{"compound": "Pcca BiGaO3(001) on I41/amd TiO2(112)", "method": "r²SCAN+rVV10 with HSE06 band edges", "valence offset (film less substrate) [eV]": 1.10, "conduction offset (film less substrate) [eV]": 0.446}
{"compound": "tungsten diselenide (0001)/Al5C3N (0001) interface", "method": "r²SCAN+rVV10 with HSE06 band edges", "valence offset (film less substrate) [eV]": -0.443, "conduction offset (film less substrate) [eV]": -1.33}
{"compound": "zirconium triselenide (001)/lithium tantalate (11-20) interface", "method": "r²SCAN+rVV10 with HSE06 band edges", "valence offset (film less substrate) [eV]": 2.50, "conduction offset (film less substrate) [eV]": -1.80}
{"compound": "trigonal silicon nitride (10-10)/silver cobalt oxide (0001) interface, lattice match 2", "method": "r²SCAN+rVV10 with HSE06 band edges", "valence offset (film less substrate) [eV]": -0.0574, "conduction offset (film less substrate) [eV]": 3.29}